Task: estimate the DFT-r2SCAN result for Ir$_{2}$Rh$_{3}$V$_{4}$ in C2/m.
Answer: formation energy -0.45 eV per atom

Task: estimate the DFT-r2SCAN result for CuLa$_{2}$Si in Amm2.
Answer: imaginary dielectric function ε$_{2}$ (interband only) at 3 eV 10 and imaginary dielectric function ε$_{2}$ (interband only) at 5 eV 6.7

Q: What does r2SCAN+rVV10 give for La$_{3}$TlRb$_{4}$S$_{8}$ in R$\bar{3}$m?
A: The V/N is 29.5 Å³ per atom.

Q: What does DFT-r2SCAN give for AgSc$_{4}$S$_{2}$ in Cmcm?
A: The scandium 3d density of states at the Fermi energy per eV per scandium atom is 0.69, the silver 4d density of states at the Fermi energy per eV per silver atom is 0.054 and the sulfur 3p density of states at the Fermi energy per eV per sulfur atom is 0.040.